Computed values

compound & space group & functional & energy width ΔE of the transparent range above the lowest plasmon resonance [eV] & width of the photon-energy interval showing hyperbolic behaviour [eV] & C* (CIE L*C*h) & L* & a* (+ red, − green) & CIELAB b* \\
\hline
Cu3S2 & P63/mmc & r2SCAN meta-GGA & 0.26 & 0.37 & 7 & 51 & -7 & 0.00 \\
TcTaSr$_{2}$O$_{6}$ & Fm$\bar{3}$m, #225 & r2SCAN meta-GGA & 1.80 & 0.00 & 6 & 41 & -1 & -6 \\
ZnY$_{2}$O$_{2}$ & I4/mmm, #139 & r2SCAN meta-GGA & 0.34 & 0.89 & 11 & 70 & 11 & -3 \\
KCu4Se3 & P4/mmm & r2SCAN+rVV10 & 0.35 & 0.00 & 4 & 53 & -3 & -2 \\